Simulation summary

Task: estimate the PET-OMat-S (machine-learned potential) result for Zn<sub>2</sub>Cd<sub>2</sub>MgTe<sub>5</sub> (Imm2).
Answer: bulk modulus 37 GPa

Task: estimate the DFT (PBEsol) result for Pt<sub>8</sub>RuFe<sub>3</sub> (C2/m) (remark: not the ground state).
Answer: bulk modulus 259 GPa

Q: What does PET-OMat-S (machine-learned potential) give for CuIr<sub>2</sub>ScB<sub>2</sub> (Cmmm)?
A: The bulk modulus is 208 GPa.

Q: What does PET-OMAD-S (machine-learned potential) give for LiPtIn2 (Fm-3m)?
A: The bulk modulus is 94 GPa.

Q: What does DFT (PBEsol) give for Al<sub>7</sub>Ru<sub>2</sub> (P-31m)?
A: The bulk modulus is 129 GPa.

Q: What does MACE-MPA-0 (machine-learned potential) give for W<sub>2</sub>GeSi<sub>3</sub> (Cm)?
A: The bulk modulus is 273 GPa.

Q: What does PET-MAD-S 1.6 (machine-learned potential) give for Zn<sub>3</sub>HgTeSe<sub>3</sub> (Pm)?
A: The bulk modulus is 53 GPa.

Q: What does DFT (PBEsol) give for FeMnSi<sub>8</sub> (Cmmm)?
A: The bulk modulus is 150 GPa.

Task: estimate the HISS result for AuNi<sub>4</sub>Hf (F-43m).
Answer: bulk modulus 211 GPa

Task: estimate the DFT (PBEsol) result for InSn<sub>2</sub>N (R-3m).
Answer: bulk modulus 60 GPa

Q: What does MACE-MPA-0 (machine-learned potential) give for Cu<sub>3</sub>CoNiTa (R3m)?
A: The bulk modulus is 195 GPa.

Task: estimate the PET-OMAD-S (machine-learned potential) result for Ca<sub>2</sub>SrSb<sub>2</sub> (P-3m1).
Answer: bulk modulus 31 GPa

Q: What does DFT (PBEsol) give for SnSb<sub>3</sub> (R-3m)?
A: The bulk modulus is 43 GPa.

Task: estimate the HSE06 hybrid DFT result for AlAuNiZr (P-3m1).
Answer: bulk modulus 153 GPa

Q: What does DFT (PBEsol) give for Ga<sub>3</sub>In<sub>3</sub>N<sub>4</sub>As<sub>2</sub> (P3m1)?
A: The bulk modulus is 102 GPa.

Q: What does DFT (PBEsol) give for BeZn4SeTe4 (Imm2)?
A: The bulk modulus is 55 GPa.

Q: What does DFT (PBEsol) give for AlInCdO<sub>4</sub> (Imma)?
A: The bulk modulus is 156 GPa.

Q: What does DFT (PBEsol) give for In<sub>4</sub>BP<sub>2</sub>As<sub>3</sub> (R3m)?
A: The bulk modulus is 66 GPa.

Task: estimate the PET-MAD-S 1.6 (machine-learned potential) result for Ac<sub>3</sub>KCs<sub>2</sub>Te<sub>6</sub> (C2/m).
Answer: bulk modulus 23 GPa

Task: estimate the HSE06 hybrid DFT result for RhIrSr (Imma).
Answer: bulk modulus 139 GPa

Q: What does DFT (PBEsol) give for Bi<sub>3</sub>Sb<sub>2</sub>Te (P-3m1)?
A: The bulk modulus is 57 GPa.

Task: estimate the MACE-MPA-0 (machine-learned potential) result for CuCsClI (Cmcm).
Answer: bulk modulus 13 GPa

Task: estimate the DFT (PBEsol) result for ZnCu<sub>2</sub>Ti (Fm-3m) (using the ZrCu<sub>2</sub>Zn cell parameters).
Answer: bulk modulus 85 GPa

Q: What does revPBE0+SOC give for ThCdNAs (R-3m)?
A: The bulk modulus is 89 GPa.

Q: What does PET-OMat-S (machine-learned potential) give for TaZr<sub>3</sub>C<sub>2</sub>N<sub>2</sub> (R-3m)?
A: The bulk modulus is 248 GPa.

Q: What does PET-MAD-S 1.6+D3(BJ) (machine-learned potential) give for AsPTe<sub>3</sub> (Cm)?
A: The bulk modulus is 22 GPa.

Q: What does r2SCAN meta-GGA give for AlScO<sub>3</sub> (R-3)?
A: The bulk modulus is 217 GPa.
Experimentally, AlScO3 (orthorhombic perovskite, Pnma) has a bulk modulus of 218 GPa (298 K).

Task: estimate the PET-OMat-S (machine-learned potential) result for Al<sub>2</sub>GaBSb<sub>4</sub> (R3m).
Answer: bulk modulus 54 GPa

Q: What does DFT (PBEsol) give for CuGaAl (F-43m)?
A: The bulk modulus is 100 GPa.

Task: estimate the GFN1-xTB (tight binding) result for Ga<sub>3</sub>AlIn<sub>2</sub>N<sub>6</sub> (P1).
Answer: bulk modulus 92 GPa

Task: estimate the DFT (PBEsol) result for Cd2LaZn3 (P6/mmm).
Answer: bulk modulus 74 GPa

Task: estimate the DFT (PBEsol) result for CaNiSi3 (I4mm).
Answer: bulk modulus 106 GPa